DFT results

r²SCAN run on Ho3Pt in Pnma, orthorhombic, (001) face, Pt-terminated, with Ho beneath finished: isotropic surface stress f (tensile positive) = -0.1 N/m
r²SCAN run on Ba8RhPtAu2 in P2/m, monoclinic, (001) face, terminated by a half-occupied layer of Au, with 2 Ba beneath finished: isotropic surface stress f (tensile positive) = -0.1 N/m
r2SCAN+rVV10 run on vacancy-ordered double perovskite Cs2PtCl6 in Fm-3m, cubic, (111) face, Cs-terminated, with 3 Cl beneath finished: isotropic surface stress f (tensile positive) = 0.1 N/m
r²SCAN run on NbRu2Ir in P4/mmm, tetragonal, (111) face, NbRu2Ir-terminated, with NbRu2Ir beneath finished: isotropic surface stress f (tensile positive) = 2.1 N/m